[r2SCAN+D3(BJ)] Cd2FeO3Cl (space group P4/nmm): theoretical density = 6.278 g/cm³, average nearest-neighbour interatomic distance = 2.155 Å, unit-cell edge length a = 3.820 Å, c-axis lattice parameter = 13.20 Å, average Cd-site bond length (first coordination sphere) = 2.367 Å
[PET-MAD-S 1.6 (machine-learned potential)] Zr5SSe8Te (space group P3m1) (remark: doubtful: it includes the strain energy of another functional's geometry): E_f = -1.55 eV atom⁻¹